Calculated properties

Cs2RbPu3F12 (space group R-3m) by r2SCAN+U => volume 24.2 Å³ per atom